Within ωB97M-V//ωB97X-D3(BJ), the polar dissociation of an isolated Si(SiCl3)Cl molecule by electron impact to isomerized Si(SiCl3)⁺ and Cl⁻ (remark: not checked against measurements) is found to have a thermodynamic energy threshold E_thr at 0 K of 7.93 eV.
dissociative electron attachment to gas-phase ZrF4(OH2) yielding F⁻ and ZrF3(OH2) was studied in B2GP-PLYP-D3(BJ)//ωB97X-D3(BJ) (remark: not checked against measurements), where its thermodynamic energy threshold E_thr at 0 K equals 3.38 eV.
the gas-phase ion-pair formation e⁻ + Rh(Me-amd)(C2H4)2 → Rh(C2H4)2⁺ + Me-amd⁻ + e⁻ (Me-amd: N,N'-dimethylacetamidinato) was studied in PBE0-D3(BJ)//ωB97X-D3(BJ) (remark: not checked against measurements; a ground state's spin is unsure), where its thermodynamic energy threshold E_thr at 0 K equals 8.44 eV.
the gas-phase dissociative ionization e⁻ + Te(tBu)2 → Te(tBu) + tBu⁺ + 2 e⁻ was studied in CCSD(T)//ωB97X-D3(BJ) (remark: not checked against measurements), where its thermodynamic energy threshold E_thr at 0 K equals 8.80 eV.
Within r2SCAN-D4//ωB97X-D3(BJ), the gas-phase dissociative electron attachment e⁻ + InCl2(OMe) → InCl2 + OCH3⁻ (remark: not checked against measurements) is found to have a thermodynamic energy threshold E_thr at 0 K of 1.24 eV.
Within r2SCAN-D4//ωB97X-D3(BJ), the gas-phase dissociative electron attachment e⁻ + FeCp(CO)2 → Fe(CO)2⁻ + Cp (remark: not checked against measurements; the double hybrid and the other functionals disagree; a ground state's spin is unsure) is found to have a thermodynamic energy threshold E_thr at 0 K of 3.24 eV.
the gas-phase ion-pair formation e⁻ + GeH3(OSiMe3) → GeH2(OSiMe3)⁺ + H⁻ + e⁻ was studied in B2GP-PLYP-D3(BJ)//ωB97X-D3(BJ) (remark: not checked against measurements), where its thermodynamic energy threshold E_thr at 0 K equals 9.91 eV.
the gas-phase dissociative ionization e⁻ + CF3CHO → CF3⁺ + HCO + 2 e⁻ (parent molecule: trifluoroacetaldehyde) was studied in r2SCAN-D4//ωB97X-D3(BJ), where its thermodynamic energy threshold E_thr at 0 K equals 12.36 eV.